Rh2AuIn (space group P4/mmm) by DFT-r2SCAN → E_f -0.17 eV/atom
Ca3AuIn3Ge2 (space group P31m), neutral V_In center, 27-atom cell, from the pure elements by DFT-PBEsol → defect formation enthalpy ΔH_f 1.19 eV
Pd4AgO8 (space group C2/m) by AM05 (remark: doubtful: it includes the strain energy of another functional's geometry) → E_f -0.33 eV/atom
InGaO3 II, vanadium-for-Ga substitution, 1 in 6 by r2SCAN+D3(BJ)-ATM → calculated widest gap in the density of states around E_F 2.393 eV, calculated E_LUMO − E_HOMO 0.000 eV; vs measured: undoped InGaO3 (β-Ga2O3 type, C2/m): band gap 3.3 eV (approximate)
W2Cr (space group I4/mmm), (110) surface, 10.8 Å film by HSEsol → E_vac − E_F 5.02 eV
Ba3Fe3Si2NbO14 (space group P321), Ge_Si center, 1 in 4 by PBEsol+DMFT (remark: not the ground state) → largest long-lived d-shell local moment in the paramagnetic state 4.679 μB, instantaneous d-shell moment (maximum over sites) 4.709 μB
Nb5Ir7 (space group Pmm2), neutral V_Ir center (site 3 of 5), 24-atom cell, Ir-rich by DFT-PBEsol → defect formation enthalpy ΔH_f 2.72 eV
potassium cuprate(III), thin (100)-oriented layer, about 9 Å thick, with Na for the outermost K by DFT-HSE06 → electron affinity χ 3.51 eV
ZrO2, (110) film, about 7 Å thick by DFT-HSE06 → calculated E_g 5.17 eV
Ba2PN3 (space group P-1), Pb_Ba center (11-fold site), 1 in 12 by PET-OMAD-S (machine-learned potential) → substitution energy E_sub 2.76 eV
Mg3Cd3STe5 (space group P3m1), neutral V_Te center (site 3 of 5), 48-atom cell, from the pure elements by DFT-r2SCAN → defect formation enthalpy ΔH_f 3.66 eV
PbTi3O7 (space group P2_1/m), Ge_Pb center, 1 in 4 by DFT-r2SCAN → substitution energy E_sub 0.81 eV
Ga5P4Sb (space group Cm), (010) surface, 3.9 Å film by DFT-PBEsol → γ_surf 0.61 J/m²
GeSi2 (space group Pmna), (001) surface, 8.3 Å film, hydrogen-capped by DFT-HSE06 → electron affinity χ 3.25 eV
Y6ZnGeN8 (space group P-42m), neutral Ge_i center, 32-atom cell by DFT-r2SCAN → maximum host-atom displacement 2.465 Å
V3B2 (space group P4/mbm), Sb_V center (12-fold site), 1 in 18 by DFT-r2SCAN → substitution energy E_sub 2.91 eV